Computed values

compound	space group	functional	result
Ba2RuRhGa6	Immm	r²SCAN	electrons per atom (filled shells, Ga 4s) 1.3; band centre from the Fermi level (filled shells, Ga 4s) -6.60 eV; electrons per atom (filled shells, Ga 4p) 2.1; band centre from the Fermi level (filled shells, Ga 4p) -3.04 eV
Tm3Fe4Ge4	Immm	r²SCAN	electrons per atom (filled shells, Ge 4p) 3.2; band centre from the Fermi level (filled shells, Ge 4p) -3.17 eV
ScMg2Zr	P4mm	r²SCAN	electrons per atom (filled shells, Sc 3d) 1.9; band centre from the Fermi level (filled shells, Sc 3d) -0.90 eV; electrons per atom (filled shells, Zr 4d) 3.4; band centre from the Fermi level (filled shells, Zr 4d) -1.05 eV
ScGa2AlO6	C2/c	r²SCAN	electrons per atom (filled shells, Sc 3d) 1.2; band centre from the valence band top (filled shells, Sc 3d) -2.92 eV; electrons per atom (filled shells, Ga 4s) 0.5; band centre from the valence band top (filled shells, Ga 4s) -5.81 eV; electrons per atom (filled shells, Ga 4p) 0.8; band centre from the valence band top (filled shells, Ga 4p) -3.61 eV
La2PtAuZn4	Amm2	r²SCAN	electrons per atom (filled shells, Au 5d) 9.6; band centre from the Fermi level (filled shells, Au 5d) -5.21 eV; electrons per atom (filled shells, Zn 3d) 10; band centre from the Fermi level (filled shells, Zn 3d) -7.38 eV
CsMnICl6	C2	r2SCAN+U+rVV10	electrons per atom (filled shells, Cl 3p) 5.5; band centre from the valence band top (filled shells, Cl 3p) -1.82 eV
C6H4N3Cl	P-1	r2SCAN+rVV10	electrons per atom (filled shells, C 2p) 2.6; band centre from the valence band top (filled shells, C 2p) -5.60 eV; electrons per atom (filled shells, H 1s) 0.7; band centre from the valence band top (filled shells, H 1s) -6.57 eV; electrons per atom (filled shells, N 2p) 3.4; band centre from the valence band top (filled shells, N 2p) -4.72 eV
LaGdCu2O2Se2	P4mm	r²SCAN	electrons per atom (filled shells, Gd 4f) 7.1; band centre from the valence band top (filled shells, Gd 4f) -4.82 eV; electrons per atom (filled shells, Cu 3d) 9.8; band centre from the valence band top (filled shells, Cu 3d) -2.11 eV; electrons per atom (filled shells, O 2p) 4.7; band centre from the valence band top (filled shells, O 2p) -3.86 eV
BaGd2PdO5	P4/mbm	r²SCAN	electrons per atom (filled shells, Pd 4d) 8.5; band centre from the valence band top (filled shells, Pd 4d) -2.37 eV; electrons per atom (filled shells, O 2p) 5.0; band centre from the valence band top (filled shells, O 2p) -2.52 eV
Sr3ScBi3	C2/m	r2SCAN+rVV10	electrons per atom (filled shells, Sc 3d) 1.8; band centre from the valence band top (filled shells, Sc 3d) -1.24 eV; electrons per atom (filled shells, Bi 6s) 1.8; band centre from the valence band top (filled shells, Bi 6s) -9.95 eV; electrons per atom (filled shells, Bi 6p) 4.6; band centre from the valence band top (filled shells, Bi 6p) -1.37 eV
BaLaCoO4	P212121	r2SCAN+U	electrons per atom (filled shells, Ba 5p) 5.9; band centre from the valence band top (filled shells, Ba 5p) -11.21 eV; electrons per atom (filled shells, La 5d) 1.2; band centre from the valence band top (filled shells, La 5d) -2.70 eV; electrons per atom (filled shells, La 4f) 0.2; band centre from the valence band top (filled shells, La 4f) -1.77 eV
RbNa3Cu2As2	Pm	r²SCAN	electrons per atom (filled shells, As 4p) 4.6; band centre from the valence band top (filled shells, As 4p) -1.78 eV
YAuO2	R-3m	r²SCAN	electrons per atom (filled shells, Y 4d) 1.2; band centre from the valence band top (filled shells, Y 4d) -3.53 eV; electrons per atom (filled shells, Au 5d) 9.5; band centre from the valence band top (filled shells, Au 5d) -2.20 eV; electrons per atom (filled shells, O 2p) 5.0; band centre from the valence band top (filled shells, O 2p) -3.27 eV
CaIr3Ge7	R-3c	r²SCAN	electrons per atom (filled shells, Ir 5d) 8.1; band centre from the Fermi level (filled shells, Ir 5d) -3.09 eV; electrons per atom (filled shells, Ge 4s) 1.5; band centre from the Fermi level (filled shells, Ge 4s) -8.56 eV; electrons per atom (filled shells, Ge 4p) 2.7; band centre from the Fermi level (filled shells, Ge 4p) -4.02 eV
Cs4La3USe8	R-3m	r2SCAN+rVV10	electrons per atom (filled shells, U 5f) 3.2; band centre from the valence band top (filled shells, U 5f) -0.10 eV; electrons per atom (filled shells, Se 4p) 4.8; band centre from the valence band top (filled shells, Se 4p) -3.09 eV
ThCr2Si2-type SrCo2Si2	-	r²SCAN	electrons per atom (filled shells, Co 3d) 8.1; band centre from the Fermi level (filled shells, Co 3d) -2.11 eV; electrons per atom (filled shells, Si 3p) 3.2; band centre from the Fermi level (filled shells, Si 3p) -3.26 eV